Computed values

Formula & Symmetry & Method & Result \\
\hline
intermetallic La$_2$Au$_3$Zn$_2$ & #63 & DFT-r2SCAN & electrons per atom (filled shells, La 5d) 2.4; band centre from the Fermi level (filled shells, La 5d) -2.65 eV; electrons per atom (filled shells, La 4f) 0.2; band centre from the Fermi level (filled shells, La 4f) -2.22 eV; electrons per atom (filled shells, Au 5d) 9.6; band centre from the Fermi level (filled shells, Au 5d) -5.08 eV \\
intermetallic Ca$_3$AgBi$_2$ & #62 & r2SCAN+rVV10 & electrons per atom (filled shells, Ag 4d) 9.9; band centre from the valence band top (filled shells, Ag 4d) -5.50 eV; electrons per atom (filled shells, Bi 6s) 1.8; band centre from the valence band top (filled shells, Bi 6s) -11.12 eV; electrons per atom (filled shells, Bi 6p) 4.7; band centre from the valence band top (filled shells, Bi 6p) -2.40 eV \\
strontium niobium oxide (Sr$_{22}$Nb$_{10}$O$_{47}$) & #1 & DFT-r2SCAN & electrons per atom (filled shells, Nb 4d) 2.6; band centre from the valence band top (filled shells, Nb 4d) -3.75 eV; electrons per atom (filled shells, O 2p) 5.1; band centre from the valence band top (filled shells, O 2p) -2.30 eV \\
Ca$_4$BiAsN & #63 & r2SCAN+rVV10 & electrons per atom (filled shells, As 4p) 4.8; band centre from the Fermi level (filled shells, As 4p) -0.95 eV; electrons per atom (filled shells, N 2p) 4.8; band centre from the Fermi level (filled shells, N 2p) -1.22 eV \\
potassium bismuth tin iodide (KBiSnI$_6$) & #149 & r2SCAN+rVV10 & electrons per atom (filled shells, K 3p) 6.0; band centre from the valence band top (filled shells, K 3p) -13.40 eV; electrons per atom (filled shells, Bi 6s) 2.0; band centre from the valence band top (filled shells, Bi 6s) -10.61 eV; electrons per atom (filled shells, Bi 6p) 2.3; electrons per atom (filled shells, Sn 5s) 2.0 \\
Pt$_2$SbS$_4$ & #88 & DFT-r2SCAN & electrons per atom (filled shells, Pt 5d) 8.6; band centre from the Fermi level (filled shells, Pt 5d) -3.08 eV; electrons per atom (filled shells, Sb 5s) 1.8; band centre from the Fermi level (filled shells, Sb 5s) -8.70 eV; electrons per atom (filled shells, Sb 5p) 2.4; electrons per atom (filled shells, S 3p) 4.4 \\
C$_{12}$H$_{14}$CoLiN$_{10}$O$_2$ & #15 & r2SCAN+rVV10 & electrons per atom (filled shells, Co 3d) 7.6; band centre from the valence band top (filled shells, Co 3d) -1.71 eV; electrons per atom (filled shells, C 2p) 2.6; band centre from the valence band top (filled shells, C 2p) -3.76 eV; electrons per atom (filled shells, O 2p) 5.1; band centre from the valence band top (filled shells, O 2p) -3.32 eV \\
In$_2$(CN$_2$)$_3$ & #167 & DFT-r2SCAN & electrons per atom (filled shells, N 2p) 3.9; band centre from the valence band top (filled shells, N 2p) -3.38 eV \\
yttrium selenide (Y$_5$Se$_7$) & #12 & r2SCAN+rVV10 & electrons per atom (filled shells, Y 4d) 1.8; electrons per atom (filled shells, Se 4p) 4.7; band centre from the Fermi level (filled shells, Se 4p) -4.19 eV \\
Cs2AuZnO & P21/m & r2SCAN+rVV10 & electrons per atom (filled shells, Cs 5p) 5.9; band centre from the Fermi level (filled shells, Cs 5p) -9.93 eV; electrons per atom (filled shells, Au 5d) 9.9; band centre from the Fermi level (filled shells, Au 5d) -4.42 eV; electrons per atom (filled shells, Zn 3d) 9.9; band centre from the Fermi level (filled shells, Zn 3d) -7.22 eV \\
C$_{15}$H$_9$F$_9$Sn & #2 & r2SCAN+rVV10 & electrons per atom (filled shells, H 1s) 0.8; band centre from the valence band top (filled shells, H 1s) -5.73 eV; electrons per atom (filled shells, F 2p) 5.2; band centre from the valence band top (filled shells, F 2p) -6.05 eV \\
copper palladium sulfide (Cu$_3$Pd$_3$S$_8$) & #166 & DFT-r2SCAN & electrons per atom (filled shells, Cu 3d) 9.5; band centre from the Fermi level (filled shells, Cu 3d) -2.96 eV; electrons per atom (filled shells, Pd 4d) 8.6; band centre from the Fermi level (filled shells, Pd 4d) -4.44 eV; electrons per atom (filled shells, S 3p) 4.6; band centre from the Fermi level (filled shells, S 3p) -3.96 eV \\
CoAl2Se4 & R-3m & r2SCAN+rVV10 & electrons per atom (filled shells, Co 3d) 7.4; band centre from the valence band top (filled shells, Co 3d) -2.69 eV; electrons per atom (filled shells, Al 3p) 1.6; electrons per atom (filled shells, Se 4p) 4.7; band centre from the valence band top (filled shells, Se 4p) -3.77 eV \\
C12H24Br8Fe3N24 & P-3 & r2SCAN+rVV10 & electrons per atom (filled shells, Fe 3d) 6.2; band centre from the valence band top (filled shells, Fe 3d) -3.53 eV; electrons per atom (filled shells, C 2p) 2.7; band centre from the valence band top (filled shells, C 2p) -6.41 eV; electrons per atom (filled shells, N 2p) 2.8; band centre from the valence band top (filled shells, N 2p) -5.29 eV \\
Ni$_8$BAs$_2$ & #12 & DFT-r2SCAN & electrons per atom (filled shells, Ni 3d) 8.9; band centre from the Fermi level (filled shells, Ni 3d) -2.01 eV; electrons per atom (filled shells, B 2p) 2.8; band centre from the Fermi level (filled shells, B 2p) -4.50 eV; electrons per atom (filled shells, As 4s) 1.6; band centre from the Fermi level (filled shells, As 4s) -13.03 eV \\
strontium niobium oxide (SrNb$_4$O$_6$) & #123 & DFT-r2SCAN & electrons per atom (filled shells, Nb 4d) 3.4; band centre from the Fermi level (filled shells, Nb 4d) -3.74 eV; electrons per atom (filled shells, O 2p) 4.9; band centre from the Fermi level (filled shells, O 2p) -5.96 eV \\
Pd2PtAl3 & P4/mmm & DFT-r2SCAN & electrons per atom (filled shells, Pd 4d) 9.4; band centre from the Fermi level (filled shells, Pd 4d) -4.13 eV; electrons per atom (filled shells, Pt 5d) 9.1; band centre from the Fermi level (filled shells, Pt 5d) -4.40 eV; electrons per atom (filled shells, Al 3p) 2.2; band centre from the Fermi level (filled shells, Al 3p) -4.65 eV \\
CsPaMoO6 & Imma & DFT-r2SCAN & electrons per atom (filled shells, Cs 5p) 5.9; band centre from the valence band top (filled shells, Cs 5p) -6.78 eV; electrons per atom (filled shells, Pa 6d) 1.6; band centre from the valence band top (filled shells, Pa 6d) -3.00 eV; electrons per atom (filled shells, Pa 5f) 1.5; band centre from the valence band top (filled shells, Pa 5f) -1.77 eV \\
AgPd(IO$_3$)$_3$ & #2 & DFT-r2SCAN & electrons per atom (filled shells, O 2p) 4.8; band centre from the valence band top (filled shells, O 2p) -3.56 eV \\
intermetallic NiRhPd & #25 & DFT-r2SCAN & electrons per atom (filled shells, Ni 3d) 8.7; band centre from the Fermi level (filled shells, Ni 3d) -2.17 eV; electrons per atom (filled shells, Rh 4d) 8.2; band centre from the Fermi level (filled shells, Rh 4d) -2.93 eV; electrons per atom (filled shells, Pd 4d) 9.3; band centre from the Fermi level (filled shells, Pd 4d) -3.05 eV \\
2H-SiC & - & DFT-r2SCAN & electrons per atom (filled shells, Si 3p) 2.0; electrons per atom (filled shells, C 2p) 3.9; band centre from the valence band top (filled shells, C 2p) -3.76 eV \\
nickel iron iridium oxide (NiFeIrO$_6$) & #163 & r2SCAN+U & electrons per atom (filled shells, O 2p) 4.9; band centre from the Fermi level (filled shells, O 2p) -3.59 eV \\
manganese titanium silicide (Mn$_2$TiSi) & #123 & DFT-r2SCAN & electrons per atom (filled shells, Mn 3d) 5.9; band centre from the Fermi level (filled shells, Mn 3d) -2.32 eV; electrons per atom (filled shells, Ti 3d) 3.0; band centre from the Fermi level (filled shells, Ti 3d) -2.29 eV; electrons per atom (filled shells, Si 3p) 3.2; band centre from the Fermi level (filled shells, Si 3p) -4.24 eV \\
lanthanum tin telluride (LaSnTe) & #129 & r2SCAN+rVV10 & electrons per atom (filled shells, La 5d) 2.0; electrons per atom (filled shells, La 4f) 0.2; band centre from the Fermi level (filled shells, La 4f) -1.47 eV; electrons per atom (filled shells, Sn 5s) 1.5; band centre from the Fermi level (filled shells, Sn 5s) -6.71 eV; electrons per atom (filled shells, Sn 5p) 2.6 \\
barium palladium silver antimonide (BaPdAgSb$_2$) & #129 & r2SCAN+rVV10 & electrons per atom (filled shells, Sb 5s) 1.7; band centre from the Fermi level (filled shells, Sb 5s) -9.51 eV; electrons per atom (filled shells, Sb 5p) 3.9; band centre from the Fermi level (filled shells, Sb 5p) -2.99 eV \\
intermetallic Hf$_2$ZrNi$_4$Bi$_4$ & #121 & DFT-r2SCAN & electrons per atom (filled shells, Hf 5d) 3.1; band centre from the valence band top (filled shells, Hf 5d) -2.41 eV; electrons per atom (filled shells, Zr 4d) 3.1; band centre from the valence band top (filled shells, Zr 4d) -2.09 eV; electrons per atom (filled shells, Ni 3d) 8.9; band centre from the valence band top (filled shells, Ni 3d) -1.95 eV \\
strontium gallium germanide (SrGaGe$_3$) & #11 & DFT-r2SCAN & electrons per atom (filled shells, Ga 4s) 1.1; band centre from the Fermi level (filled shells, Ga 4s) -7.34 eV; electrons per atom (filled shells, Ga 4p) 2.1; band centre from the Fermi level (filled shells, Ga 4p) -4.23 eV; electrons per atom (filled shells, Ge 4s) 1.4; band centre from the Fermi level (filled shells, Ge 4s) -9.06 eV \\
RbSb(CO3)2 & C2/c & DFT-r2SCAN & electrons per atom (filled shells, Rb 4p) 6.0; band centre from the valence band top (filled shells, Rb 4p) -8.70 eV; electrons per atom (filled shells, Sb 5s) 1.8; band centre from the valence band top (filled shells, Sb 5s) -5.89 eV; electrons per atom (filled shells, Sb 5p) 1.4; band centre from the valence band top (filled shells, Sb 5p) -3.56 eV \\
C$_{30}$H$_{18}$N$_{10}$PtS$_6$ & #2 & r2SCAN+rVV10 & electrons per atom (filled shells, H 1s) 0.7; band centre from the valence band top (filled shells, H 1s) -6.03 eV; electrons per atom (filled shells, S 3p) 4.1; band centre from the valence band top (filled shells, S 3p) -2.93 eV \\
niobium manganese phosphide (NbMnP) & #189 & DFT-r2SCAN & electrons per atom (filled shells, Nb 4d) 4.5; band centre from the Fermi level (filled shells, Nb 4d) -3.26 eV; electrons per atom (filled shells, Mn 3d) 5.8; band centre from the Fermi level (filled shells, Mn 3d) -2.69 eV; electrons per atom (filled shells, P 3p) 3.7; band centre from the Fermi level (filled shells, P 3p) -5.51 eV \\
MnAs2O7 & P21 & r2SCAN+U & electrons per atom (filled shells, O 2p) 4.9; band centre from the valence band top (filled shells, O 2p) -2.46 eV \\
C$_6$H$_6$Br$_3$N & #11 & r2SCAN+rVV10 & electrons per atom (filled shells, C 2p) 2.7; band centre from the valence band top (filled shells, C 2p) -4.92 eV; electrons per atom (filled shells, H 1s) 0.6; band centre from the valence band top (filled shells, H 1s) -6.73 eV; electrons per atom (filled shells, N 2p) 3.9; band centre from the valence band top (filled shells, N 2p) -8.36 eV \\